Calculated properties

Compound, System, Method, Remark, Result
a free-standing (011) film of 16 cation layers cut from monoclinic (P21/c) ZrO2, bare, r2SCAN on r2SCAN+rVV10 geometries, not checked against measurements, specific surface energy (mean of both faces) 1.59 J m-2; relative energy ΔE referenced to monoclinic P21/c bulk 234.7 meV per cation; magnitude of the vacuum-level offset between the two faces 0.00 eV
free-standing (010) slab of monoclinic (P21/c) Hf0.5Zr0.5O2 with 6 cation layers, "Hf/Zr alternating plane by plane, εxx = εyy = +1.5%, unpassivated", PBEsol on r2SCAN+rVV10 geometries, not checked against measurements, "specific surface energy (mean of both faces, relative to the equally strained crystal) 1.47 J m-2; excess energy over the strain-free bulk monoclinic polymorph (P21/c) 430.4 meV per cation; bulk energy difference ΔE (equally strained parent crystal minus unstrained monoclinic P21/c) 11.8 meV per cation; magnitude of the vacuum-level offset between the two faces 0.01 eV"